DFT results

1. Ni-Al compound NiAl₂ [P2₁/m], (010) face, 4.2 Å thick: DFT-PBE WF 4.4 eV
2. SbGaSe2Te [Cm], sheet, 2 layers: DFT (LDA) (remark: doubtful) WF 5.3 eV
3. MoReS₄ (molybdenum rhenium sulfide) [Cm], 2D form, thickness 1 layer: MS2 WF 4.6 eV
4. Al-Cu compound Al₂Cu, slab cut parallel to the (101) plane, thickness t ≈ 10 Å: DFT-PBEsol WF 4.6 eV